crystal  case  theory  remark  result
low-cristobalite SiO$_{2}$(101) carrying 4.9 single (Q³) SiOH groups per 100 Å²  reaction Zr-O-H* + Zr(NMe2)4 → Zr-O-Zr(NMe2)3* + HNMe2 (next cycle's ligand exchange; following O-H* + ZrCl4 → O-ZrCl3* + HCl and then O-ZrCl3* + H2O → O-ZrCl2(OH)* + HCl and then O-ZrCl2(OH)* + H2O → O-ZrCl(OH)2* + HCl and then O-ZrCl(OH)2* + H2O → O-Zr(OH)3* + HCl; the grafted Zr is bonded to one O and one OH of the surface), lateral cell size 1.63 nm²  RPBE//r2SCAN+rVV10  r2SCAN+rVV10 missed its lab check on barriers  E$_{a}$ (from the adsorbed state) 0.05 eV; transition state energy E$_{TS}$ referenced to the non-interacting reactants 0.23 eV; activation barrier for the reverse reaction, starting from the adsorbed products 0.92 eV; effective activation barrier E$_{eff}$ (maximum height of any state above any preceding state, desorption included) 0.24 eV
(0001) surface of β-Si$_{3}$N$_{4}$ terminated by NH$_{2}$ (6.0 nm⁻²) and NH (6.0 nm⁻²)  etch step (*N)SiF3 + CHF3(g) → *N(CHF2) + SiF4(g) (CHF3 breaking the last Si-N back bond; once the site has reacted with 2 HF), 1.50 nm² slab model  r2SCAN+rVV10  this method missed its lab check on barriers  energy barrier from the adsorbed reactants to the transition state 3.24 eV; transition state energy E$_{TS}$ referenced to the free reactants 2.79 eV; E$_{a}$,rev (from adsorbed products) 3.63 eV; ΔE$_{overall}$ (maximum of later-state minus earlier-state energy, incl. desorption) 3.24 eV
Ge(110) surface with each topmost Ge atom bonded to one H atom  etch step (*Ge)(*GeH)2Ge• + CHF3(g) → (*Ge)(*GeH)2GeF + CHF2(g) (the dangling bond taking F from CHF3), 1.36 nm² slab model  HSE06-D3(BJ)//r2SCAN+rVV10 with a ωB97M-V cluster correction  r2SCAN+rVV10 missed its lab check on barriers; semilocal DFT tends to lower or remove radicals' barriers  energy barrier from the adsorbed reactants to the transition state 1.84 eV; transition state energy E$_{TS}$ referenced to the free reactants 1.69 eV; E$_{a}$,rev (from adsorbed products) 1.14 eV; ΔE$_{overall}$ (maximum of later-state minus earlier-state energy, incl. desorption) 1.84 eV
H-passivated Si(111)  reaction GeH3(g) + H* → GeH4(g) (abstraction by a radical) at a surface Si atom, lateral cell area of 1.15 nm²  rev-vdW-DF2//r2SCAN+rVV10  r2SCAN+rVV10 missed its lab check on barriers; a barrierless path may exist  activation barrier from the adsorbed state 0.03 eV; relative energy of the transition state (zero = separated reactants) -0.18 eV; E$_{a}$,rev (from adsorbed products) 0.24 eV; ΔE‡_overall, largest rise from any state to a subsequent one, desorption step included 0.17 eV